Within ωB97M-V//r2SCAN+rVV10, the etch step HCl(g) → Cl (on 2 Hf) + H (on 1 O) (HCl splitting its H-Cl bond, starting over Hf and O) on bare monoclinic HfO2(001) (1.06 nm² cell) (remark: not checked against measurements; the surface is metastable, as it has a lower form) is found to have a ΔE from the separated reactants to the product of -2.34 eV.
Within HSE06-D3(BJ)//r2SCAN+rVV10, the reaction SiH2(g) → SiH2* (addition to dangling bonds; the Si atom bridges the two sites) at the two atoms of the upper terrace's last dimer (bare Si and bare Si) on stepped Si(001)-(2×1) with rebonded SB steps, H-terminated except at the reaction site (4.73 nm² supercell) (remark: not checked against measurements; a structure isn't fully relaxed) is found to have a ΔE_rxn from the separated reactants to the product of -3.78 eV.
Within RPBE//rev-vdW-DF2, the reaction cod* → cyclo[CCH2CH2CHCHCH2CH2CH]* + H* on Rh(211) (cod: 1,5-cyclooctadiene) (remark: not checked against measurements) is found to have a reaction energy with each species adsorbed separately of 0.02 eV.
Within rev-vdW-DF2//r2SCAN+rVV10, the reaction HfCp(NMe2)3 → C11H22HfN3* + H* (by C-H scission; HfCp(NMe2)3 = (cyclopentadienyl)tris(dimethylamido)hafnium) at a full inhibitor layer of methanesulfonic acid (bound by MeSO3H → CH3SO3* + ½ H2; 6.1 per nm²) on W (110), bare (surface cell area 1.48 nm²) (remark: not checked against measurements; a product has no bond to the surface, and might desorb; includes a rearrangement of the surface; the inhibitors move aside, over an unknown barrier) is found to have a reaction energy to the adsorbed products, relative to the separated reactants of -0.13 eV.
Al(CH3)3Br(ads) + TiBr3(ads) → Al(CH3)2Br(ads) + Ti(CH3)Br3(ads) on Al-terminated γ-TiAl(110) was studied in rev-vdW-DF2 (remark: this method puts whole depositions too far uphill), where its reaction energy with each species adsorbed separately equals -0.81 eV.
The reaction Cl* + H* → HCl(g) (recombinative desorption) at neighbouring atoms of two dimers in one row (Si-Cl and Si-H) on otherwise hydrogen-terminated Ge(001) 2x1 surface whose outermost substrate layer is Si (2.56 nm² supercell) was studied in RPBE//r2SCAN+rVV10 (remark: not checked against measurements; a state with two lone dangling bonds may have a lower, spin-polarized form), where its E_rxn to fully separated products equals 2.72 eV, its reaction energy with products still adsorbed equals 2.65 eV and its E_des of the gaseous product equals 0.06 eV.
Within HSE06-D3(BJ)//r2SCAN+rVV10, the reaction N-SiH2I* + H → N-SiHI* + H2 (hydrogen abstraction by a radical; following N-H* + SiH2I2 → N-SiH2I* + HI; the grafted Si is bonded to one NH of the surface) on β-Si3N4(0001) with respective NH2 and NH surface densities of 6.0 and 6.0 nm⁻² (cell area 1.50 nm²) (remark: not checked against measurements) is found to have a reaction energy with reactants and products at infinite separation of -0.67 eV, a pre-desorption reaction energy E_rxn (vs. separated reactants) of -0.75 eV and a desorption energy E_des of the gaseous product of 0.08 eV.
Within r2SCAN on r2SCAN+rVV10 geometries, the reaction Si-O + HF → Si-F + H-O of one molecule with one Si-O bond in hybrid organosilica glass (SiCOH) with CH2 substituted for one in four bridging oxygens (simulation cell Si32C16O48H32) (attack on Si bonded to 4 O, cleaving one typical 1.62 Å bond to O that bridges 2 Si at 144°) (remark: the same calculation in r2SCAN+rVV10 missed its lab check on reaction energies; the glass is a bond-switching model) is found to have a ΔE_rxn (vs. free molecule + empty glass, negative = favourable) of 0.31 eV.